{"formula": "pyrochlore indium disilicate", "case": "Pb-on-In substitution, 1 in 8", "xc": "PBEsol", "remark": "doubtful", "net spin magnetic moment per cell [Bohr magnetons]": 0.104, "highest spin moment of any atom [Bohr magnetons]": 0.022}
{"formula": "NbW", "sg": "Amm2", "case": "(110) surface, 7.8 Å film", "xc": "PBEsol", "surface energy per unit area [J/m²]": 3.3}
{"formula": "dicalcium aluminate", "sg": "#46", "case": "Se-on-O substitution (site 3 of 3), 1 in 20", "xc": "SevenNet-l3i5 (machine-learned potential)", "substitution energy [eV]": 4.6}
{"formula": "Mo2STe3", "sg": "#12", "case": "2D sheet, 2 layers", "xc": "LDA", "ionization energy [eV]": 4.6}